First-principles data

| crystal | symmetry | functional | formation enthalpy [eV atom⁻¹] |
|---|---|---|---|
| Ga₂TiZn | P4/mmm, tetragonal | WC | -0.43 |